Simulation summary

SeOF₂ in Pca2₁; r²SCAN+D4; calculated density 3.52 g/cc; decomposition energy ΔE_d (compound minus competing phases) -41 meV per atom
LaKTe₂ in R-3m; r²SCAN+rVV10; calculated density 4.69 g/cc; energy of cohesion 4.28 eV/atom
NaMoO2 in P-1; r2SCAN meta-GGA; calculated density 5.93 g/cc; decomposition energy ΔE_d (compound minus competing phases) 15 meV per atom; energy of cohesion 5.04 eV/atom
Se₈S in P1; r2SCAN meta-GGA; calculated density 4.21 g/cc; decomposition energy ΔE_d (compound minus competing phases) 13 meV per atom; energy of cohesion 2.56 eV/atom